Computed values

CuZn2AlS4 in I-42m / DFT-LDA / hole mass (harmonic mean over directions): 0.542 m_e
BiSbNb2O8 in I-4 / DFT (PBEsol) (remark: doubtful: the cell and its end members may not have kept one structure) / energy of mixing from BiNbO4 and SbNbO4 in the I41/a structure: 2.190 meV/atom
orthorhombic ordered Mg₀.₂₅Cd₀.₇₅Se₀.₂₅Te₀.₇₅ in #25 / evGW0@r2SCAN / theoretical band gap: 2.02 eV
thortveitite-type Sc₂Ge₂O₇, (100) plane strained biaxially by +1.5%, remaining dimensions unchanged / MS1 / energy relative to the unstrained cell: 4.542 meV/atom / mean in-plane stress, positive in tension: 4.985 GPa
hexagonal TiW₄N₅ in #187 / MACE-MPA-0 (machine-learned potential) / elastic constant C44: 126.0 GPa / Poisson's ratio (Hill average): 0.321 / longitudinal speed of sound in a polycrystal: 6.711 km/s / transverse speed of sound in a polycrystal: 3.445 km/s / elastic Debye temperature: 536.2 K
Ga4AsBi3 in R3m / r2SCAN meta-GGA (remark: without LO-TO splitting) / highest zone-center phonon frequency: 237 cm-1
tetragonal ScCuCl₄ in #82 / r2SCAN+D3(BJ)+SOC / volume: 25.2 Å³/atom
L12 Ni3Co in Pm-3m / DFT (PBEsol) (remark: without LO-TO splitting) / highest zone-center phonon frequency: 290 cm-1